When FeNiRh<sub>4</sub>Al<sub>2</sub> (space group P4/mmm, No. 123) is calculated with r²SCAN + spin-orbit coupling, the orbital moments (spins along c, Fe) is 0.048 μB, the orbital moments (spins along c, Ni) is 0.079 μB, the orbital moments (spins along c, Rh) is 0.025 μB, the orbital moments (spins along a, Fe) is 0.046 μB, the orbital moments (spins along a, Ni) is 0.068 μB and the orbital moments (spins along a, Rh) is 0.024 μB. We ran r²SCAN on LaYPdPt (space group Amm2) and found that its reflectance (450 nm) is 44 %, its reflectance (550 nm) is 46 %, its reflectance (633 nm) is 46 % and its reflectance (650 nm) is 45 %.